PBEsol predicts that a neutral Sc vacancy (next to 1 As and 5 Te) in Sc3AsTe3 (P21/m) (28-atom cell, from the pure elements) has an E_f of 4.90 eV.
PBEsol predicts that a neutral Zn-on-Ti antisite in HfTiZnGa (I-4m2) (32-atom cell, from the pure elements) has an E_f of 0.61 eV.